Calculated properties

Compound  Space group  Case  Functional  Remark  Result
V$_3$Sr$_5$O$_{12}$Cl  P6$_3$/m  -  HSE06  -  calculated energy gap 5.59 eV
InPbIO$_6$  P312  gap: HSE06  MPB, on r2SCAN with the gap of HSE06  -  minimum wavelength for anomalous GVD in a waveguide 759 nm
In$_5$AgLa  P4/mmm  -  PBEsol  -  mean atomic volume 24.9 Å^3/atom
Nb$_3$TiO$_6$  R$\bar{3}$  (3$\bar{1}$$\bar{2}$1)-oriented surface  r²SCAN  -  specific surface energy 1.15 J/m²
AgYBa$_2$O$_4$  P4/mmm  -  HSE06  -  calculated energy gap 3.17 eV
Ag3Al  P63/mmc  -  r²SCAN  -  shear elastic modulus 24 GPa; Young's modulus E 66 GPa
Ir2Ag  P-3m1  -  r²SCAN  -  formation enthalpy 0.23 eV/atom
Mn$_2$Li$_3$Cl$_8$  C2/m  -  r2SCAN+U+rVV10  -  calculated density 2.64 g/cm³; energy relative to competing phases 39 meV/atom; DOS at E$_F$ 0.40 per eV per atom
SmScO3  Pnma  -  r²SCAN  -  ε$_∞$ 4.47; lowest zone-center optical phonon frequency 88 1/cm; highest Γ-point phonon frequency including LO–TO splitting 676 1/cm; frequency of the softest polar mode 102 1/cm; static birefringence 0.386
Bi6MgO12  R-3  -  r²SCAN  the magnetic order is undecided  max. atomic moment 0.29 μB; net magnetization 0.17 T; abs(P(E$_F$)) 37 %; FM stabilisation energy against the most favourable competing order 4 meV per magnetic atom
ScAuS$_2$  P6$_3$/mmc  -  r2SCAN+rVV10  -  formation enthalpy -1.37 eV/atom
RuMg$_2$H$_6$  Fm$\bar{3}$m  -  r2SCAN+rVV10  -  calculated density 3.62 g/cm³; energy relative to competing phases -103 meV/atom; E$_{coh}$ 3.11 eV/atom